First-principles data

Calculations on the decomposition of surface-bound CH2OH to surface-bound CHOH and hydrogen adatom on Mo(321) with rev-vdW-DF2 (remark: not checked against measurements) yield a reaction energy with each species adsorbed separately of -0.15 eV.

With rev-vdW-DF2, we obtain for cyclo[C(CH(CH3)2)CH2CH2CH(CH3)CHCH]* → cyclo[C(CH(CH3)2)CH2CH2C(CH3)CHCH]* + H* on Ru(10-11) (remark: not checked against measurements) a reaction energy with each species adsorbed separately of -0.56 eV.